Simulation summary

When a sheet of CdSiSeTe2 (two layers, parallel, Te over Si) is calculated with LDA (remark: doubtful), the work function is 4.9 eV.